Computed values

Q: What does MACE-MPA-0 (machine-learned potential) give for a neutral Sn vacancy (VSn) in Zr5Sn3S [No. 193] (pure-element reservoirs, 36-atom supercell)?
A: The E_form is 3.3 eV.